## gas-phase reaction GaMe → Ga + Me
ωB97M-V//PBE0-D3(BJ) results
remark: not checked against measurements
reaction enthalpy for bond cleavage at 298 K: 262.1 kJ mol⁻¹
Gibbs free energy of reaction at 298 K and 1 bar: 229 kJ mol⁻¹
Gibbs free energy of reaction at 500 K and 1 bar: 205 kJ mol⁻¹
Gibbs free energy of reaction at 700 K and 1 bar: 182 kJ mol⁻¹

## gas-phase reaction In(iPr)3 → In(iPr)2 + iPr
PBE0-D3(BJ) results
remark: not checked against measurements
reaction enthalpy for bond cleavage at 298 K: 200.9 kJ mol⁻¹
molar reaction entropy Δ_rS_m at 298 K and 1 bar: 182 J/(mol K)